| Compound | Space group | Case | Method | Remark | Result |
|---|---|---|---|---|---|
| Be-doped rock-salt MgO (2 Be replacing Mg in 16 formula units) | - | -2% equibiaxial strain in the (111) film plane, single quasirandom cell in space group P1, a ≤ b ≤ c in the pseudocubic frame | LDA | the same calculation in r2SCAN+rVV10 missed its lab check; r2SCAN+rVV10 missed a lab check of how strain shifts anatase's soft mode | soft-mode frequency along the a axis 403 cm-1; frequency of the soft mode polarized along b 490 cm-1; soft-mode wavenumber along c 411 cm-1; relative contribution of the soft mode to the lattice dielectric constant along a 0.12; relative weight of the soft mode in the phonon part of the permittivity (E ∥ b) 0.10; soft-mode dielectric strength normalised to the sum over all polar phonons (E ∥ c) 0.13 |
| OH-terminated a-InGaZnO₄ (rearranged) after substitution of Cl for 1.7 OH per nm² | - | reaction OH(surface) + HCl(g) → Cl(surface) + H2O(g), cell area 1.16 nm² | HSE06//r2SCAN+rVV10 | not checked against measurements; one patch of a glass that a learned potential made | integral reaction energy at this coverage, averaged from zero coverage -0.81 eV; average reaction energy from 0.9 per nm² to this coverage -0.67 eV |
| 4H-SiC (space group P6₃mc) with 0.781% of the Si atoms replaced by Al (3.8×10²⁰ cm⁻³) | - | periodically repeated neutral dopants, h site coordinated by 4 C, r2SCAN lattice constants of the pristine host, site symmetry 3m, no SOC | LAK on r2SCAN geometries | not checked against measurements; another form is close in energy, and other methods may prefer it | εv − εF 0.072 eV; Fermi level position below the conduction band minimum 3.036 eV |
| gas-phase ion-pair formation e⁻ + AsEt2 → AsEt⁻ + C2H5⁺ + e⁻ | - | - | r2SCAN-D4//ωB97X-D3(BJ) | not checked against measurements | thermochemical threshold at 0 K 9.76 eV |
| a free-standing (001) film of 12 cation layers cut from polar orthorhombic (Pca21) Hf0.5Zr0.5O2 | - | polar axis c, Hf and Zr in alternate planes, with 2 H2O taken up on each face and 1 × (H⁺ taken off on the positive face and H⁺ added on the negative face) per 26 Å² cell | r2SCAN+rVV10 | not checked against measurements | bulk-normalized polar displacement at the slab center (component along the bulk polarization) 108 %; magnitude of the in-plane relative cation–anion displacement in the middle of the slab 0.002 angstrom; out-of-plane cation displacement relative to the anions at the slab centre (towards the positive face) 0.313 angstrom |
| otherwise hydrogen-terminated Si(001) 2x1 surface with rebonded SB-type steps | - | reaction GaCl3(g) → GaCl2* + Cl* (dissociative adsorption) at two neighbouring rebonded atoms at a step's foot (bare Si and bare Si), surface supercell of 4.73 nm² | RPBE//r2SCAN+rVV10 | not checked against measurements | ΔE_rxn from the separated reactants to the product -2.36 eV |
| β-Si₃N₄ | P6₃/m | B atom occupying a Si lattice site, charge -1, Cs symmetry, local vibrational mode: the 2nd highest of 3, mostly of atoms other than the defect's B, in a phonon gap | PBEsol at r2SCAN's lattice | its lab check passed, but had no case like this | harmonic vibrational frequency 794 cm-1 |
| Ag_3 cluster on the clean TaC(100) surface | - | lowest-energy isomer identified, without surface reaction | RPBE | the same calculation in r2SCAN+rVV10 missed its lab check | Eb = [n E_adatom/slab − E_cluster/slab − (n − 1) E_slab]/n 0.22 eV; energy required to detach a single atom from the cluster onto the bare surface as an isolated adatom 0.39 eV; ΔE per atom relative to bulk metal 0.64 eV; average binding energy per atom of the supported cluster, free-atom reference (positive = bound) 1.38 eV |